Simulation summary

According to harmonic transition-state theory on RPBE//rev-vdW-DF2, RhCl(CO)2* → RhCl(CO)* + CO* on CH3-precovered Rh(211) (7.5 CH3/nm²) (simulation cell of 1.07 nm² in the surface plane) (remark: the layer rearranges into a higher form than its reference, and a lower one may exist; may be too fast, as any rise to the separated fragments isn't counted; the reactant is unbound in this method, so this means little) has a log10(kf/s⁻¹) at 200 °C of 7.9, a log10(kf/s⁻¹) at 300 °C of 8.8 and a log10(kf/s⁻¹) at 400 °C of 9.4.
At the harmonic transition-state theory on optB88-vdW//rev-vdW-DF2 level, the reaction Ir(CH2CHCHCH2)(Cp)* + O* → Ir(Cp)* + CH2CHCHCH2O* on Ir(211) precovered with 7.7 O per nm² (simulation cell of 1.82 nm² in the surface plane) (remark: the same calculation in rev-vdW-DF2 missed its lab check on clean surfaces' barriers; the barrier may be too high, as the path starts above the reactants' lowest state; the barrier may be too low, as DFT didn't follow the whole path; DFT didn't follow the whole path; may be too fast, as any rise to the separated fragments isn't counted) shows a log10 k_fwd (s⁻¹ per site, unit coverages) at 200 °C of -4.6, a log10 k_fwd (s⁻¹ per site, unit coverages) at 300 °C of -1.3 and a log10 k_fwd (s⁻¹ per site, unit coverages) at 400 °C of 1.0.
According to harmonic transition-state theory on optB88-vdW//rev-vdW-DF2, O2(ads) → 2 O(ads) on Ru(0001) covered with 5.9 CH3 nm⁻² (simulation cell of 1.02 nm² in the surface plane) (remark: the same calculation in rev-vdW-DF2 missed its lab check on clean surfaces' barriers; an adsorbed state may be short-lived) has a log10(kf/s⁻¹) at 200 °C of 12.8, a log10(kf/s⁻¹) at 300 °C of 12.9 and a log10(kf/s⁻¹) at 400 °C of 12.9.
At the harmonic transition-state theory on optB88-vdW//rev-vdW-DF2 level, the surface reaction Mo(N(CH3)2)4(ads) → Mo(CH3NCH2)(N(CH3)2)3(ads) + H(ads) on Mo(110) at a preadsorbed Al coverage of 14.3 nm⁻² (simulation cell of 1.75 nm² in the surface plane) (remark: the same calculation in rev-vdW-DF2 missed its lab check on clean surfaces' barriers; the barrier may be too high, as the path starts above the reactants' lowest state; may be too fast, as any rise to the separated fragments isn't counted) shows a log10(kf/s⁻¹) at 200 °C of 4.6, a log10(kf/s⁻¹) at 300 °C of 6.0, a log10(kf/s⁻¹) at 400 °C of 7.0 and a log10 of the reactive sticking coefficient at 300 °C of -2.2.
According to harmonic transition-state theory on optB88-vdW//rev-vdW-DF2, Ni(PF3)4* → Ni(PF3)3* + PF3* on H-precovered (11.0 nm⁻²) Al/Ni-terminated NiAl(110) (simulation cell of 1.64 nm² in the surface plane) (remark: the same calculation in rev-vdW-DF2 missed its lab check on clean surfaces' barriers; may be too fast, as any rise to the separated fragments isn't counted) has a log10(kf/s⁻¹) at 200 °C of 1.2, a log10(kf/s⁻¹) at 300 °C of 3.5, a log10(kf/s⁻¹) at 400 °C of 5.1 and a log10 of the probability of reaction per impinging gas molecule at 300 °C, provided the layer does not block it of -7.5.
At the harmonic transition-state theory on RPBE//rev-vdW-DF2 level, AlH2(CH3)(ads) → AlH(CH3)(ads) + H(ads) on Al/Cu-terminated θ-CuAl2(101) shows a log10(kf/s⁻¹) at 200 °C of 11.1, a log10(kf/s⁻¹) at 300 °C of 11.4, a log10(kf/s⁻¹) at 400 °C of 11.6, a log₁₀(k_−1/s⁻¹), reverse step, per site with θ = 1 for each reacting adsorbate, T = 300 °C of 9.6 and a log10 of the reactive sticking coefficient at 300 °C of 0.0.
According to harmonic transition-state theory on RPBE//rev-vdW-DF2, the reaction Cu(iPr-amd)* + H* → Cu* + HiPr-amd* on Al/Cu-terminated η2-CuAl(001) (axes b < c < a) (HiPr-amd: N,N'-diisopropylacetamidine, iPr-amd: N,N'-diisopropylacetamidinate) has a log10 k_fwd (s⁻¹ per site, unit coverages) at 200 °C of -2.1, a log10 k_fwd (s⁻¹ per site, unit coverages) at 300 °C of 0.5, a log10 k_fwd (s⁻¹ per site, unit coverages) at 400 °C of 2.4 and a log₁₀(k_−1/s⁻¹), reverse step, per site with θ = 1 for each reacting adsorbate, T = 300 °C of 6.5.